At the SCAN level, ZrTiSn [P4/nmm, no. 129] shows an average DOS within approximately ±0.2 eV of the Fermi level of 0.911 states/eV per atom.
According to TPSS, HgNi [Pm-3m] (-2.25% biaxial strain in the (001) plane) has an average DOS within approximately ±0.2 eV of the Fermi level of 0.596 states/eV per atom and a Fermi velocity averaged over the Fermi surface of 5.445 10⁵ m/s.
At the SCAN+rVV10 level, Au<sub>4</sub>CuSi [Cmmm, no. 65] shows an average DOS within approximately ±0.2 eV of the Fermi level of 0.291 states/eV per atom.
At the DFT-LDA level, MoGeSi [C2/m, no. 12] shows an average DOS within approximately ±0.2 eV of the Fermi level of 0.141 states/eV per atom.
At the SCAN level, ordered Sn<sub>0.5</sub>Ge<sub>0.2</sub>Si<sub>0.3</sub> [Imm2, no. 44] ((100)-plane biaxial strain: -0.8%) shows an average DOS within approximately ±0.2 eV of the Fermi level of 0.091 states/eV per atom.
According to AM05, Rh<sub>2</sub>ZnAl [P4/mmm, no. 123] has an average DOS within approximately ±0.2 eV of the Fermi level of 0.276 states/eV per atom and a Fermi velocity averaged over the Fermi surface of 7.237 10⁵ m/s.
According to r2SCAN meta-GGA, Eu3Bi2 [P-3m1] has an average DOS within approximately ±0.2 eV of the Fermi level of 1.727 states/eV per atom, a spin polarization near E<sub>F</sub> of 99.98 % and a highest spin moment of any atom of 6.611 Bohr magnetons.
According to WC, rock-salt TiC [Fm-3m] (+1.5% uniaxial strain along [110], other dimensions held) has an average DOS within approximately ±0.2 eV of the Fermi level of 0.154 states/eV per atom and a Fermi velocity averaged over the Fermi surface of 5.495 10⁵ m/s.